gaseous TiCl2Br, name: bromodichlorotitanium
functional: binary-encounter-Bethe (BEB) theory on G0W0 levels//ωB97X-D3(BJ)
remark: not checked against measurements
Maxwell-averaged electron ionisation rate coefficient ⟨σv⟩ at T_e = 2 eV: 3.1e-16 m³/s
Maxwell-averaged electron ionisation rate coefficient ⟨σv⟩ at T_e = 3 eV: 2.9e-15 m³/s
Maxwell-averaged electron ionisation rate coefficient ⟨σv⟩ at T_e = 5 eV: 2e-14 m³/s
Maxwell-averaged electron ionisation rate coefficient ⟨σv⟩ at T_e = 10 eV: 1.1e-13 m³/s